DFT results

| Formula | Symmetry | Method | Colour CIELAB (L*) | Colour CIELAB (a*) | Colour CIELAB (b*) | Colour CIELAB (C*) |
|---|---|---|---|---|---|---|
| LaPd2Si | Cmcm | r2SCAN | 73 | 5 | 6 | 8 |
| Ti2VRh5 | Pbam | r2SCAN | 81 | 1 | -3 | 3 |
| zirconium molybdenum antimonide (ZrMoSb₄) | Cm | r2SCAN | 76 | 0.00 | 0.00 | 0.00 |
| scandium silicide (Sc₅Si₆) | Cmmm | r2SCAN | 76 | 1 | 5 | 5 |
| La2NiSiN | P21/m | r2SCAN | 68 | -3 | 1 | 3 |
| Hf3PdC | Cmcm | r2SCAN | 78 | 0.00 | 10 | 10 |
| SrAu5 | R32 | r2SCAN | 83 | -2 | 15 | 15 |
| Ca-Pt-Al compound CaPt₃Al₅ | Cmcm | r2SCAN | 83 | 2 | 19 | 19 |
| V4Si2CN | P-3m1 | r2SCAN | 77 | 0.00 | 6 | 6 |
| Pd-Cu compound PdCu₈ | I4/mmm | r2SCAN | 84 | 2 | 7 | 7 |
| Ti-Ir-Ga compound Ti₂Ir₃Ga₂ | R3̄m | r2SCAN | 74 | 2 | -2 | 3 |
| Heusler LuPd₂Sn | - | r2SCAN | 81 | -7 | 25 | 26 |